DFT results

p(2×2)-O/Ir(111) (0.25 ML, fcc hollow), Al atom (bonded to 3 Cl, and to O of the surface) of intact adsorbed AlCl3, θ = 0.98 nm⁻² by r²SCAN on r²SCAN+rVV10 geometries => ground-state partial charge on Al from Bader analysis 2.40 e, Bader charge of Al with the core hole (hole charge included) 2.60 e, ΔN_Bader of the adsorbate (core-hole state minus ground state, overestimates charge transfer) 0.42
gaseous SiBr3Cl, 10 Pa mixed with 100 Pa of N2 by unimolecular rate theory on ωB97M(2)//PBE0-D3(BJ) (remark: the same calculation in ωB97M-V missed its lab check on main-group rates) => log10 of the upper limit to the total single-step unimolecular decomposition rate in s⁻¹ at 100 °C -35.2, log10 of the upper limit to the total single-step unimolecular decomposition rate in s⁻¹ at 200 °C -24.5, log10 of the upper limit to the total single-step unimolecular decomposition rate in s⁻¹ at 300 °C -17.8, log10 of the upper limit to the total single-step unimolecular decomposition rate in s⁻¹ at 400 °C -13.1
3.7 HCl per nm² adsorbed on hydroxylated wurtzite ZnO(0001) with 5.6 bridging OH per nm², surface area of 1.08 nm² per cell by r²SCAN+rVV10 (remark: a rebuilt layer, which a real surface needn't reach; from a provisional projection; the polar slab has an unscreened field) => ⟨ICOHP⟩ of intact O–Zn back bonds, before modification, surface O sites taking up 1 added H -1.42 eV, avg. ICOHP (O–Zn back bonds, intact), after modification, surface O bound to 1 added H -1.76 eV
bare β-Si3N4(0001), gain peak (mostly the C-H stretch of CH2 bonded to C and N) in the infrared difference spectrum (after less before, reacting groups only, field normal to the surface, 20 cm-1 line width) of the step Hf(NEtMe)4 → Hf(NEtMe)3* + NEtMe*, 1.5 nm² cell by r²SCAN+rVV10 (remark: not checked against measurements; the product may have lower forms) => infrared intensity per cell of a single line as high as the gain peak 41 km/mol
benzene adsorbed on hydroxylated anatase TiO2(001), with 4.7 terminal OH per nm², 0.78 intact molecules per nm² by rev-vdW-DF2//r²SCAN+rVV10 (remark: not checked against measurements; the real surface's reconstruction is left out) => adsorption energy E_ads (negative = exothermic) -0.47 eV
the Σ9 (771)/(-5-57)[1-10] asymmetric tilt grain boundary in fcc Rh by RPBE (remark: the same calculation in r2SCAN missed its lab check) => excess energy of the grain boundary per unit area 1.163 J m⁻²
NaZnSb (sodium zinc antimonide) (P4/nmm), r2SCAN-relaxed structure by LAK + Boltzmann transport with a constant mean free path (remark: not checked against measurements; its Fermi surface is small, so slight doping could change this greatly; it has a gap, or nearly one, in some functional, so may be no metal) => transverse orbital magnetoresistance Δρ/ρ at Bλ = 100 T nm (averaged over three axes) 7.6 %, transverse orbital magnetoresistance Δρ/ρ at Bλ = 1000 T nm (averaged over three axes) 170 %, orbital Δρ/ρ (B ∥ I, three-axis average, Bℓ = 100 T nm) 2.4 %, orbital Δρ/ρ (B ∥ I, three-axis average, Bℓ = 1000 T nm) 13 %
clean Si-Co-Si trilayer-terminated CoSi2(111), N atom (bonded to 2 C and Ta; N-C 1.45 to 1.46 Å, N-Ta 1.98 Å) of intact adsorbed Ta(NMe2)5, θ = 0.91 nm⁻² by r²SCAN ΔSCF on r²SCAN+rVV10 geometries (remark: its lab check passed, but had no case like this; at best metastable, as a reacted form is lower; the hole is probably overscreened in this small cell; a charge-transfer final state, so the main line may lie higher) => N 1s binding energy (referenced to the Fermi level, calibrated to one measured line) 399.14 eV
TeF5⁺ + F + 2e⁻ channel in electron ionization of gaseous TeF6 by ωB97M-V//ωB97X-D3(BJ) (remark: not checked against measurements) => thermodynamic threshold (T = 0 K) 14.92 eV
AlN (P63mc), Al vacancy at the threading screw (c-type) dislocation, Burgers vector [0001], line along [0001], lowest core structure found, one defect per 10.0 Å of line by dielectric-dependent r²SCAN hybrid on r²SCAN geometries (remark: the same calculation in r2SCAN missed its lab check in Si; the core shifts or is rebuilt, so it depends on the defects' spacing) => defect–dislocation interaction energy at E_F = E_g/2 above the VBM, attraction counted as positive, charge +1 at the core and -2 in bulk 6.19 eV
ligand-elimination step Mo(CH2CHCHCH2)* + O* → Mo* + CH2CHCH(CH2)O* on Mo(110) by optB88-vdW//rev-vdW-DF2 (remark: this method puts whole depositions too far uphill) => reaction energy relative to isolated adsorbed species, without coadsorbate interactions 1.91 eV
methylated amorphous SiO2 (a model of SiOCH), with 2.8 Si-CH3 and 1.4 OH per nm², carrying the product of O-H* + Ru(cymene)(chd) → O-Ru(cymene)(chd·H)*, reaction Ru(cymene)(chd·H)* + H2 → RuH(cymene)* + chd·H2, A = 1.45 nm² per cell by HSE06-D3(BJ)//r²SCAN+rVV10 (remark: not checked against measurements; a higher saddle may lie on the way; a lower path may exist; one patch of a glass that a learned potential made; the slab may have a lower form) => activation barrier from the adsorbed state 0.58 eV, transition-state level, with the zero of energy at the separated reactants 0.49 eV